Task: estimate the r2SCAN+rVV10//rev-vdW-DF2 result for adsorbed N2H4 on Mo(110) with preadsorbed O at 6.2 atoms/nm² (slab cell with a surface area of 1.12 nm²) (remark: the same calculation in rev-vdW-DF2 missed its lab check on clean surfaces).
Answer: adsorbate binding energy (negative = attractive) -1.80 eV and change in adsorption energy relative to the clean surface (positive = weaker binding) 0.08 eV

Task: estimate the HSE06 on r2SCAN geometries result for a Ga atom (bonded to 6 O; 3.54 Å from the defect) at an O vacancy holding one H (charge -1; as H on metal; the missing O was bonded to 1 In, 1 Ga and 1 Zn; nearest metals In at 1.5 Å, Ga at 1.6 Å, Ga at 2.6 Å, Ga at 3.5 Å and Ga at 3.6 Å) in amorphous InGaZnO4 (remark: such values missed their lab check; a learned potential made the glass; the structure isn't a minimum in HSE06; metals trap two of the electrons, and in HSE06 such forms are almost never as stable as charge +1).
Answer: ⁷¹Ga NMR quadrupolar coupling parameter C_Q 7.0 MHz

Task: estimate the rev-vdW-DF2//r2SCAN+rVV10 result for a full inhibitor layer of butanethiol (bound by BuSH + OH* → C4H9S* + H2O) on amorphous TiO2 with 4.1 OH per 100 Å² of surface (supercell area 1.46 nm², surface density 2.7 molecules per nm²) (remark: r2SCAN+rVV10 missed its lab check on layers' densities and losses; one patch of a glass that a learned potential made; the full layer is unfavourable at 200 °C and 100 Pa).
Answer: mean reaction energy per molecule 0.04 eV and reaction energy for refilling the vacancy left by the most weakly bound molecule 0.13 eV

Q: What does rev-vdW-DF2 give for BH3 adsorbed on Rh(111) precovered with 23.8 B per nm² (1.01 nm² cell) (remark: the surface itself rearranges; the layer rearranges into a lower form than its reference; an adsorbed state may be short-lived; the layer has a lower arrangement that the search missed)?
A: The shortest B(adsorbate)–B(surface) bond length is 1.76 Å, the shortest adsorbate-to-substrate H–B bond distance is 1.32 Å and the longest B–H bond in the adsorbed species is 1.34 Å.

Task: estimate the RPBE on rescaled r2SCAN geometries result for one additional N atom incorporated in an amorphous TiSi matrix (in one cell, at the highest saddle of the easiest endless path, with nearby atoms Ti 1.93, Si 1.95, Si 2.01, Ti 2.02, Ti 2.04 Å away, without zero-point energy) (remark: not checked against measurements; for H in metallic glasses such barriers are mostly above the measured ones; a learned potential made the glass).
Answer: activation energy for permeation per atom relative to N2 gas 0.50 eV

Q: What does r2SCAN-D4//ωB97X-D3(BJ) give for gaseous RhI(CO)3 (name: tricarbonyliodorhodium) (remark: not checked against measurements; probably a little low, as the bonds to iodine come out too short)?
A: The EA (vertical) is 1.40 eV and the vertical detachment energy of the anion is 2.66 eV.

Task: estimate the r2SCAN ΔSCF on r2SCAN+rVV10 geometries result for a surface Si atom (bonded to 3 O, and to Cl of the adsorbate; 2.3 Å below the adsorbate-free surface's top heavy atom) beside reacted Cl2 (split into CH3Cl (with CH3 from the slab, with no bond to the surface) and Cl (on Si)) on α-cristobalite-type SiO2(101) with 4.9 CH3/nm² attached to surface silicon atoms (coverage = 0.61/nm2) (remark: its lab check passed, but had no case like this; other products may be lower).
Answer: Si 2p3/2 BE (vs. E_vac of the adsorbate-free surface, one-point calibration to experiment) 107.97 eV, EB(Si 2p3/2) − EB(substrate Si 2p3/2) 0.50 eV, initial-state part of BE(Si 2p3/2) − BE(substrate Si 2p3/2) 0.60 eV and final-state relaxation term in BE(Si 2p3/2) − BE(substrate Si 2p3/2) -0.10 eV

Q: What does r2SCAN molecular dynamics give for one impact of a neutral 6.8 eV Xe atom on pristine Pt(111) (incidence angle 45° from the surface normal, impact parameters 1.61 and 0.84 Å to two top-layer Pt atoms, slab at 0 K, depth measured from the topmost host atom, positive inward) (remark: one trajectory, not a mean)?
A: The slab kinetic energy at 135.5 fs is 1.28 eV, the slab kinetic energy at 186.9 fs is 0.86 eV, the slab kinetic energy at 236.4 fs is 0.78 eV, the slab kinetic energy at 310.3 fs is 1.04 eV, the slab kinetic energy at 359.8 fs is 0.97 eV and the slab kinetic energy at 403.7 fs is 0.89 eV.

Task: estimate the r2SCAN+rVV10 result for the reaction SiH4(g) → SiH3* + H* (dissociative adsorption) at the two atoms of one dimer (bare Si and bare Si) on clean 2×1-reconstructed Si(001) surface with one As atom at the nearest like surface site to which the reaction site is not bonded (in-plane supercell area 2.36 nm²).
Answer: length of the newly formed Si-Si bond in the product 2.34 Å and product-state bond length of the newly formed H–Si bond 1.49 Å

Q: What does r2SCAN+rVV10 give for polar orthorhombic (Pca21) ZrO2 with Ga on 6.25% of the cation sites, Sc on 6.25% of the cation sites and compensating vacancies on 3.12% of the O sites (stress-free, one quasi-random Zr28Ga2Sc2O62 cell, uniform polarization reversal with the polar and spacer layers swapping roles) (remark: the polar phase is strongly distorted)?
A: The average relative displacement of anions and cations on polarization reversal is 0.435 Å and the effective charge of an anion over its travel is -1.97 e.

Task: estimate the r2SCAN result for 3C-SiC (F-43m) with Ge on 0.926% of the C sites (4.5×10²⁰ cm⁻³) (periodic array of neutral dopants, at the undoped r2SCAN lattice, site symmetry -43m) (remark: not checked against measurements).
Answer: mean NN distance dNN of Ge 2.166 Å, magnitude of the Ge off-centring from the lattice site 0.00 Å and average first-nearest-neighbor (1NN) distance at the host site prior to substitution 1.887 Å

Task: estimate the PBEsol result for Gd-substituted wurtzite Ga0.75Sc0.25N (2.08% cation-site substitution) (cell relaxed to zero stress, single Ga35Sc12GdN48 SQS, lowest-energy polarization inversion path found with no imposed uniformity, 48 f.u.) (remark: not checked against measurements).
Answer: activation barrier for ferroelectric switching 87.7 meV per formula unit